Simulation summary

An O vacancy (charge +1; the missing O was bonded to 3 In; nearest metals In at 2.2 Å, In at 2.3 Å, In at 2.8 Å, Zn at 3.6 Å and In at 3.7 Å) in amorphous In-Ga-Zn-O (In:Ga:Zn = 10:1:1) was studied in HSE (remark: not checked against measurements; a learned potential made the glass; it may ionize in a larger cell), where its energy relative to the average of the states with one more and one fewer electron (positive means this form is never stable) equals 0.98 eV. Interstitial H (charge 0; as a hydroxyl; nearest metals Ga at 2.4 Å, Ga at 2.6 Å, Ga at 2.6 Å, Ga at 3.2 Å and Ga at 3.2 Å) in non-crystalline Ga2O3 was studied in HSE (remark: not checked against measurements; a learned potential made the glass), where its E(q) − ½[E(q−1) + E(q+1)], positive when this form is never stable, hydride only at -1 equals 0.62 eV.